{"compound": "Pd6As2Se", "space_group": "C2/m", "method": "HSE06", "calculated band gap [eV]": 0.00}
{"compound": "ordered ZrI0.5Br2.5", "space_group": "Amm2", "method": "r2SCAN+rVV10", "average QTAIM charge of Zr [e]": 1.82, "average QTAIM charge of I [e]": -0.51, "average QTAIM charge of Br [e]": -0.63}